First-principles data

DFT (PBEsol) run on TiSiC2 in P3m1, neutral C vacancy (next to 1 Si and 3 Ti), 36-atom cell finished: average outward displacement of the defect's nearest neighbors = -0.143 Å, largest displacement magnitude among host-lattice atoms = 0.206 Å